{"formula": "intermetallic MoCo₂", "case": "slab model of the (001) surface, thickness ≈ 8 Å, indexed as {0001} in the underlying hexagonal cell, Ni substituted for the outermost Co", "xc": "DFT-r2SCAN", "remark": "doubtful", "workfunction [eV]": 4.85}
{"formula": "scandium digermanide", "sg": "Cmcm", "case": "(001)-oriented surface, slab thickness = 9.4 Å", "xc": "DFT-PBEsol", "workfunction [eV]": 4.05}